First-principles data

Ag3US4 (silver uranium sulfide) [P2/c]
functional: r2SCAN
electron density of states mass: 8.7 m_e
effective density of conduction states at 300 K: 6.5e+20 per cm³
distance to the next conduction band of its spin: 0.00 eV
hole mass: 0.57 m_e
hole density of states mass: 1.9 m_e
effective density of valence states at 300 K: 6.5e+19 per cm³

Cs2NpCl4F2 [C2/m]
functional: r²SCAN+rVV10
electron density of states mass: 13 m_e
effective density of conduction states at 300 K: 1.2e+21 per cm³
distance to the next conduction band of its spin: 0.00 eV
distance to the conduction bottom of the other spin: 0.34 eV
hole density of states mass: 22 m_e
effective density of valence states at 300 K: 2.6e+21 per cm³

Li3Co3FeO8 (lithium cobalt iron oxide) [C2/m]
functional: r²SCAN+U
electron density of states mass: 2.7 m_e
effective density of conduction states at 300 K: 1.1e+20 per cm³
distance to the next conduction band of its spin: 0.21 eV
hole mass: 4.4 m_e
hole density of states mass: 7.9 m_e
effective density of valence states at 300 K: 5.5e+20 per cm³

BaSr2SnCl8 (barium strontium tin chloride) [Pmmm]
functional: r²SCAN+rVV10
electron density of states mass: 2.4 m_e
effective density of conduction states at 300 K: 9.1e+19 per cm³
distance to the next conduction band: 0.20 eV
hole mass: 2.2 m_e
hole density of states mass: 3.5 m_e
effective density of valence states at 300 K: 1.6e+20 per cm³

CsPr(CO3)2 [P-1]
functional: r2SCAN
electron density of states mass: 2.0 m_e
effective density of conduction states at 300 K: 7e+19 per cm³
distance to the next conduction band: 0.17 eV
hole mass: 20 m_e
hole density of states mass: 12 m_e
effective density of valence states at 300 K: 1e+21 per cm³

RbMnNpO6 (rubidium manganese neptunium oxide) [P312]
functional: r2SCAN
electron density of states mass: 19 m_e
effective density of conduction states at 300 K: 2.1e+21 per cm³
distance to the next conduction band of its spin: 0.03 eV
hole mass: 7.3 m_e
hole density of states mass: 12 m_e
effective density of valence states at 300 K: 1e+21 per cm³

MgHg3Se4 (magnesium mercury selenide) [I-42m]
functional: r²SCAN+rVV10
electron density of states mass: 0.043 m_e
effective density of conduction states at 300 K: 2.2e+17 per cm³
distance to the next conduction band: 2.67 eV
hole mass: 0.78 m_e
hole density of states mass: 1.8 m_e
effective density of valence states at 300 K: 5.8e+19 per cm³

Cs2KPuO5 (cesium potassium plutonium oxide) [Immm]
functional: r2SCAN
electron density of states mass: 12 m_e
effective density of conduction states at 300 K: 1.1e+21 per cm³
distance to the next conduction band of its spin: 0.00 eV
hole mass: 3.5 m_e
hole density of states mass: 5.4 m_e
effective density of valence states at 300 K: 3.2e+20 per cm³

TiTa(PO4)3 [R3c]
functional: r2SCAN
electron density of states mass: 13 m_e
effective density of conduction states at 300 K: 1.2e+21 per cm³
distance to the next conduction band: 0.00 eV
hole mass: 5.1 m_e
hole density of states mass: 5.1 m_e
effective density of valence states at 300 K: 2.9e+20 per cm³

Li4FeH6 (lithium iron hydride) [Im-3m]
functional: r2SCAN
electron density of states mass: 2.0 m_e
effective density of conduction states at 300 K: 7.1e+19 per cm³
distance to the next conduction band: 0.00 eV
hole mass: 14 m_e
hole density of states mass: 20 m_e
effective density of valence states at 300 K: 2.3e+21 per cm³

RbCmSe2 [R-3m]
functional: r²SCAN+rVV10
electron density of states mass: 1.2 m_e
effective density of conduction states at 300 K: 3.1e+19 per cm³
distance to the next conduction band of its spin: 0.33 eV
hole mass: 0.78 m_e
hole density of states mass: 1.2 m_e
effective density of valence states at 300 K: 3.5e+19 per cm³

BaAg2SeS [I4cm]
functional: r²SCAN+rVV10
electron density of states mass: 0.21 m_e
effective density of conduction states at 300 K: 2.3e+18 per cm³
distance to the next conduction band: 0.85 eV
hole mass: 1.7 m_e
hole density of states mass: 4.8 m_e
effective density of valence states at 300 K: 2.6e+20 per cm³